Ru(CH₂CHCHCH)(a) → Ru(a) + CH₂CHCHCH(a) on the (101̄1) face of ruthenium by optB88-vdW//rev-vdW-DF2 (remark: the same calculation in rev-vdW-DF2 missed its lab check; the barrier may be too low, as DFT didn't follow the whole path) -> activation energy from the adsorbed reactant 0.72 eV